Formula  Case  Method  Remark  ²⁹Si isotropic hyperfine coupling constant [MHz]  ²⁹Si dipolar hyperfine coupling T (A∥ = a_iso + 2T) [MHz]
silicon-I  Zn–H defect pair (Zn_Si–H_i), charge 0, spin 1/2, about C1 symmetry, nucleus: Si with 4 Si at 2.36 to 2.37 Å, 7.77 Å from the atom with the most spin  HSE06  probably depends on the cell's size; the isotropic part lacks core polarization  -8.12  -3.89
4H-silicon carbide  W at an interstitial site (W_i), 4H polytype, charge +3, spin 1/2, about Cs symmetry, nucleus: Si with 4 C at 1.77 to 2.04 Å and 1 W at 2.33 Å, 2.33 Å from the atom with the most spin, mean of 2 alike  DD-PBE0 on HSE06 geometries  the isotropic part lacks core polarization  13.7  -1.79